According to ωB97X-D3(BJ), the TaBr₂I₃ + HI → TaBrI₄ + HBr protolysis transition state in the gas phase (reaction path with 2S+1 = 1) has a distance between the H and Br atoms of the bond being made of 1.74 Å and a Mayer bond order (MBO) of the H–Br bond being formed of 0.39.

At the ωB97X-D3(BJ) level, the reactant complex of the gas-phase protolysis W(OH)Br4 + H2O → W(OH)2Br3 + HBr (doublet) shows a H–Br separation for the bond created by the reaction of 2.70 Å and a H-Br Mayer bond order (bond formed by the reaction) of 0.00.

According to ωB97X-D3(BJ), the reactant complex of the gas-phase protolysis BBr(OH)2 + H2O → B(OH)3 + HBr (singlet) has a H–Br separation for the bond created by the reaction of 2.69 Å and a H-Br Mayer bond order (bond formed by the reaction) of 0.04.

According to ωB97X-D3(BJ), the product complex for the gas-phase protonolysis reaction WH₃Br₂ + H₂ → WH₄Br + HBr (spin multiplicity 2) has a H–Br separation for the bond created by the reaction of 1.43 Å and a H-Br Mayer bond order (bond formed by the reaction) of 0.95.